DFT results

Within r2SCAN+SOC, neutral antisite Te on the S sublattice (site 1 of 2) in a sheet of In$_4$S$_2$Se$_3$Te (supercell size: 20 atoms, reference: pure elements) (remark: doubtful: it includes the strain energy of another functional's geometry) is found to have a ΔE$_f$ of 0.81 eV.